{"formula": "W on Ga's site near the interface of amorphous Al2O3 on amorphous InGa3Zn2O8", "case": "6.3 Å into the amorphous InGa3Zn2O8 from interface 1", "xc": "DFT-HSE06", "remark": "one site in one model; the glass itself may hold the carrier; includes a wider rearrangement of the stack; this method missed its lab check", "+3/+2 CTL referenced to the VBM of amorphous InGa3Zn2O8 [eV]": 2.22}
{"formula": "O vacancy next to 2 substitutional N on 2 neighboring O sites, near the interface of amorphous HfO2 on amorphous InGa3Zn2O8", "case": "0.2 Å into the amorphous HfO2 from interface 1", "xc": "DFT-r2SCAN", "remark": "one site in one model; a metastable level in HSE06; the glass itself may hold the carrier; the same calculation in HSE06 missed its lab check", "+1/0 CTL referenced to the VBM of amorphous InGa3Zn2O8 [eV]": 1.04}